Computed values

the Σ3 (112) symmetric tilt grain boundary about the [11̄0] axis in CsCl-type RuAl, with Si substituting for Al (1.15 solute atoms per nm²) was studied in r2SCAN meta-GGA (remark: the solute's site lies off the boundary plane), where its minimum Si-Ru distance equals 2.50 angstrom, its minimum Si-Al distance equals 2.95 angstrom, its Bader charge q_B of the Si impurity equals 0.58 e and its Δδ_n (normal expansion, relative to clean GB) equals -0.01 angstrom.